bare Ru(0001), surface Ru atom (bonded to 9 Ru, and to N of the adsorbate; 0.1 Å above the adsorbate-free surface's top heavy atom) beside intact adsorbed trimethyl(pyrrolidino)silane, coverage 0.99 per nm²; r2SCAN on r2SCAN+rVV10 geometries; Ru Bader charge (ground state) 0.07 e; Ru Bader charge (core-hole state, incl. hole charge) -0.20 e